Computed values

## CuGeP2(110) slab (space group I-42d), t_film = 7.5 Å
DFT (PBEsol) results
density of states within about 0.2 eV of the Fermi level: 0.331 states/eV per atom

## Ti3Al7(110) slab (space group C2/m), t_film = 7.5 Å
DFT (r2SCAN) results
density of states within about 0.2 eV of the Fermi level: 0.466 states/eV per atom

## LaFeSi2(100) slab (space group Cmcm), t_film = 10.3 Å
BEEF-vdW results
density of states within about 0.2 eV of the Fermi level: 0.734 states/eV per atom
spin polarisation near the Fermi level: -25.44 %
largest spin moment on one atom: 1.965 μB

## PdTeSe(010) slab (space group P2_1/m), t_film = 5.9 Å
hybrid DFT (HSE06) results
density of states within about 0.2 eV of the Fermi level: 0.332 states/eV per atom